formula & symmetry & theory & modulus of rigidity (G) [GPa] & Young's modulus of elasticity [GPa] \\
\hline
titanium nitride (Ti29N30) & P-1, No. 2 & DFT-r2SCAN & 199 & 485 \\